ScNi4Cd (F-43m) by r2SCAN -> phonon energy at which the cumulative resistivity at 77 K reaches 50% of its total 17 meV
Mg2Pt (I4/mcm) by r2SCAN -> phonon energy at which the cumulative resistivity at 77 K reaches 50% of its total 12 meV
LaLiGe$_{2}$ (#62) by r2SCAN -> phonon energy at which the cumulative resistivity at 77 K reaches 50% of its total 14 meV
MoRu3 (P-6m2) by r2SCAN -> phonon energy at which the cumulative resistivity at 77 K reaches 50% of its total 18 meV
TaTi$_{7}$N$_{8}$ (#225) by PBEsol with spin–orbit coupling -> phonon energy at which the cumulative resistivity at 77 K reaches 50% of its total 24 meV
L12 Cu$_{3}$Pd (#221) by r2SCAN -> phonon energy at which the cumulative resistivity at 77 K reaches 50% of its total 15 meV
AlAuSr (#198) by r2SCAN -> phonon energy at which the cumulative resistivity at 77 K reaches 50% of its total 7.1 meV
DyPd₂Si₂ (I4/mmm) by r2SCAN -> phonon energy at which the cumulative resistivity at 77 K reaches 50% of its total 12 meV